hydroxylated anatase TiO2(001), with 4.7 terminal OH per nm², reaction O-H* + SiH(NMe2)3 → O-SiH(NMe2)2* + HNMe2 (first ligand exchange), 1.28 nm² cell by r2SCAN+rVV10 (remark: the saddle covers only a later part of the step) -> d(H–N) at the TS (bond formed) 1.02 angstrom, d(Si–O) at the TS (bond formed) 1.97 angstrom, d(O–H) at the TS (bond cleaved) 2.10 angstrom, d(Si–N) at the TS (bond cleaved) 2.01 angstrom, lower limit of the transition-state imaginary frequency 42 cm-1
β-phase Si3N4(0001) at coverages of 6.0 NH2 nm⁻² and 6.0 NH nm⁻², reaction N-H* + Ta(NtBu)(NEt2)3 → N-Ta(NHtBu)(NEt2)3* (addition across a double bond), 1.50 nm² surface cell by r2SCAN+rVV10 -> TS bond length of the new H-N bond 1.12 angstrom, TS bond length of the new Ta-N bond 2.94 angstrom, TS bond length of the scissile N-H bond 1.58 angstrom
a-InGaZnO4 surface, OH coverage 6.9 nm⁻², reaction O-Hf(C5H5)(NMe2)2* + H2O → O-Hf(C5H5)(NMe2)(OH)* + HNMe2 (co-reactant's ligand exchange; following O-H* + HfCp(NMe2)3 → O-Hf(C5H5)(NMe2)2* + HNMe2; the grafted Hf is bonded to two O of the surface), surface cell area 1.16 nm² by r2SCAN+rVV10 (remark: one patch of a glass that a learned potential made; the saddle may be that of another motion) -> d(H–N) at the TS (bond formed) 2.49 angstrom, d(Hf–O) at the TS (bond formed) 2.32 angstrom, d(O–H) at the TS (bond cleaved) 0.97 angstrom, d(Ga–N) at the TS (bond cleaved) 1.90 angstrom, d(Hf–N) at the TS (bond cleaved) 3.54 angstrom, lower limit of the transition-state imaginary frequency 218 cm-1
single sheet of h-BN, reaction NH3 → NH2* + H* (dissociative adsorption), 1.35 nm² surface cell by r2SCAN+rVV10 -> TS bond length of the new H-N bond 1.17 angstrom, TS bond length of the new N-B bond 1.60 angstrom, TS bond length of the scissile H-N bond 1.48 angstrom, lower limit of the transition-state imaginary vibrational frequency 878 cm-1
(101) face of α-cristobalite (SiO2) bearing 4.9 single silanols (≡Si–OH) per square nanometre, reaction Y-O-H* + Sn(NMe2)4 → Y-O-Sn(NMe2)3* + HNMe2 (next cycle's ligand exchange; following O-H* + YCp3 → O-Y(C5H5)2* + CpH and then O-Y(C5H5)2* + H2O → O-Y(C5H5)(OH)* + CpH and then O-Y(C5H5)(OH)* + H2O → O-Y(OH)2* + CpH; the grafted Y is bonded to three O and one OH of the surface), 1.63 nm² surface cell by r2SCAN+rVV10 (remark: a surface group had already gained or lost an atom, unlike in the equation; the starting fragment isn't quite the equation's) -> TS bond length of the new H-N bond 1.33 angstrom, TS bond length of the new Sn-O bond 2.11 angstrom, TS bond length of the scissile O-H bond 1.20 angstrom, TS bond length of the scissile Sn-N bond 2.22 angstrom, lower limit of the transition-state imaginary vibrational frequency 1090 cm-1
hydroxylated monoclinic HfO2(-111), with 2.3 terminal OH, 2.3 bridging OH and 2.3 H2O per nm², reaction O-H* + Hf(NEtMe)4 → O-Hf(NEtMe)3* + HNEtMe (first ligand exchange), 1.31 nm² surface cell by r2SCAN+rVV10 -> TS bond length of the new H-N bond 1.43 angstrom, TS bond length of the new Hf-O bond 2.22 angstrom, TS bond length of the scissile O-H bond 1.11 angstrom, TS bond length of the scissile Hf-N bond 2.15 angstrom
2×1-reconstructed Si(100) surface with each dimer atom capped by a single hydrogen atom, reaction Si-H* + P(NMe2)3 → Si-P(NMe2)2* + HNMe2 (ligand exchange on a hydrogen-ended surface), 1.18 nm² surface cell by r2SCAN+rVV10 -> TS bond length of the new H-N bond 1.02 angstrom, TS bond length of the new P-Si bond 2.77 angstrom, TS bond length of the scissile Si-H bond 2.60 angstrom, TS bond length of the scissile P-N bond 2.44 angstrom